DFT results

According to r²SCAN, Ga2 Hg1 S2 Se2 (P1) has a harmonic mean of the directional hole effective masses of 0.389 mₑ, an arithmetic mean of the Voigt and Reuss shear moduli of 22.01 GPa, a Young's modulus (Voigt–Reuss–Hill average) of 55.95 GPa, a ν (Hill average) of 0.271 and a longitudinal wave speed c<sub>L</sub> in a polycrystal of 3.592 km/s.
According to LDA, Br6 K2 Li1 Sc1 (P4/mcc) (remark: doubtful) has a harmonic mean of the directional hole effective masses of 3.822 mₑ.
At the HSE level, Rb2CaMgSb2 (P-4m2) (-0.5% uniaxial strain along [001]) (remark: doubtful) shows a harmonic mean of the directional hole effective masses of 0.800 mₑ.
According to GGA-PBEsol, O4 W1 Zn1 (I4<sub>1</sub>/a) has a harmonic mean of the directional hole effective masses of 2.766 mₑ.
According to TASK, Ba1 In2 O4 (I4/mmm) (lattice fixed to that of SrIn<sub>2</sub>O<sub>4</sub>) has a harmonic mean of the directional hole effective masses of 1.420 mₑ.
At the GGA-PBEsol level, Mg6 S3 Se1 Te2 (Cm) (remark: doubtful) shows a harmonic mean of the directional hole effective masses of 0.545 mₑ.
According to PBEsol+D3, ordered Mg<sub>0.5</sub>Cd<sub>0.25</sub>Zn<sub>0.25</sub>Te (C2) has a harmonic mean of the directional hole effective masses of 0.346 mₑ and a ΔE relative to the P-4m2 configuration of -3.340 meV/atom.
According to r²SCAN, Ag1 C1 N1 O1 (Pnnm) has a harmonic mean of the directional hole effective masses of 1.709 mₑ and a median photon energy of the optical transitions of 8.193 eV.